{"compound": "β-Si3N4", "system": "Mg_Si-O_N pair, charge 0, spin 1/2, on the N site with 3 Si at a mean 1.74 Å, about C1 symmetry, nucleus: N with 2 Si at 1.74 Å and 1 Mg at 2.00 Å, with the most spin", "method": "HSE", "¹⁴N isotropic hyperfine coupling constant [MHz]": 23.6, "dipolar hyperfine coupling T of ¹⁴N (A∥ = A_iso + 2T) [MHz]": 35.8, "¹⁴N NQCC [MHz]": 4.87, "ηQ": 0.69, "spin density integrated over the atom's Voronoi cell [electrons]": 0.737, "atomic s spin population ρs (PAW sphere) [electrons]": 0.018}